Calculated properties

When NaMgCrF₆ [No. 5] is calculated with r2SCAN+U, the magnetic moment per atom is 0.0 μB per atom.
When NaNiAs [P63/mmc] is calculated with DFT (r2SCAN), the magnetic moment per atom is 0.0 μB per atom.
We ran DFT (r2SCAN) on KHgBi [P63/mmc] and found that its magnetic moment per atom is 0.0 μB per atom.
When CsAgO [No. 63] is calculated with r2SCAN+rVV10, the magnetic moment per atom is 0.0 μB per atom.
We ran DFT (r2SCAN) on Y₂BiGaO₆ [No. 36] and found that its magnetic moment per atom is 0.0 μB per atom.
When TaMnFeBe [F-43m] is calculated with DFT (r2SCAN), the magnetic moment per atom is 1.0 μB per atom.
We ran DFT (PBE) on NaNiCrF6 [R3] and found that its magnetic moment per atom is 0.0 μB per atom.
When KBa₂MnTe₄Br [No. 140] is calculated with DFT (PBE), the magnetic moment per atom is 0.0 μB per atom.
We ran r2SCAN+rVV10 on CrO(OH) [No. 76] and found that its magnetic moment per atom is 0.0 μB per atom.
We ran r2SCAN+U on FeB₂O₃F₂ [No. 5] and found that its magnetic moment per atom is 0.0 μB per atom.
When CoTaTe [No. 129] is calculated with r2SCAN+rVV10 (remark: the magnetic order is undecided), the magnetic moment per atom is 0.1 μB per atom.
When Ca₂Mn₂AsCl₅ [No. 164] is calculated with r2SCAN+U+rVV10, the magnetic moment per atom is 0.0 μB per atom.
We ran DFT (r2SCAN) on Sr₂ThO₄ [No. 55] and found that its magnetic moment per atom is 0.0 μB per atom.
When NaPO₃NH₃ [No. 173] is calculated with DFT (r2SCAN), the magnetic moment per atom is 0.0 μB per atom.
We ran DFT (r2SCAN) on PtSiS [P21] and found that its magnetic moment per atom is 0.0 μB per atom.
We ran r2SCAN+rVV10 on KReI₆ [No. 2] (remark: the magnetic order is undecided) and found that its magnetic moment per atom is 0.3 μB per atom.